First-principles data

formula & symmetry & functional & E_f [eV per atom] \\
\hline
C3 Sc4 & No. 220 & r²SCAN+rVV10 & -0.67 \\
C1 Ti1 V4 & No. 139 & r²SCAN & -0.31 \\
Ba3 Ir2 O9 & No. 194 & HSE & -1.68 \\
AlGeBO5 & Pnnm & r²SCAN & -2.46 \\